Simulation summary

formula & case & functional & remark & distance from the Ar atom to its nearest neighbour, Se (charge -2) [Å] \\
\hline
orthorhombic antimony(III) selenide & Ar at an interstitial site & r²SCAN+rVV10 & this charge state isn't settled & 3.06 \\